Computed values

rock salt ZnO with S on 4.17% of the anion sites, no external stress, supercell composition Zn48O46S2; LDA (remark: the same calculation in HSE06 missed its lab check); calculated E_gap (counting any defect levels) 1.04 eV
polar orthorhombic (Pca21) ZrO2 with uncompensated vacancies on 1.56% of the O sites, (111) film at +2% biaxial strain, Zr32O63 cell, uniform polarization reversal through the tetragonal structure; HSE06 on r2SCAN+rVV10 geometries; calculated E_gap (at the transition state) 2.35 eV
anatase-type TiO2 with Ti-site co-doping by 1 Y and 1 V per 16 formula units, most stable configuration found, fully relaxed cell, P1 symmetry; PBEsol (remark: not checked against measurements); calculated E_gap 2.00 eV
polar orthorhombic (Pca21) ZrO2 with Ca on 6.25% of the cation sites and Ta on 12.5% of the cation sites, stress-free, one quasi-random Zr26Ta4Ca2O64 cell; r²SCAN (remark: not checked against measurements); calculated E_gap (counting any defect levels) 4.08 eV
rock salt GaN with Li on 2.08% of the cation sites and Ti on 4.17% of the cation sites, stress-free, one quasi-random Ga45Ti2LiN48 cell; HSE06 on r2SCAN+rVV10 geometries (remark: this method missed its lab check); calculated E_gap (counting any defect levels) 1.98 eV
PtSe2 under ZrSSe (Se-Zr-S from the bottom), AbC BaC-stacked bilayer, stacking notation starts at the bottom, capitals mark anions, common in-plane lattice imposed on the layers; HSE06 on r2SCAN+rVV10 geometries (remark: not checked against measurements); calculated E_gap 1.06 eV
antiparallel bilayer of GaSe-type AlS on GaS in AbbA CbbC stacking, stacking notation starts at the bottom, capitals mark anions, common in-plane lattice imposed on the layers; HSE06 on r2SCAN+rVV10 geometries (remark: not checked against measurements); calculated E_gap 2.58 eV
layered hexagonal BeO doped with 41.7 cat% Zn, held flat, zero external stress, random alloy modelled by one Be28Zn20O48 SQS; r²SCAN (remark: the same calculation in HSE06 missed its lab check); calculated E_gap (counting any defect levels) 3.35 eV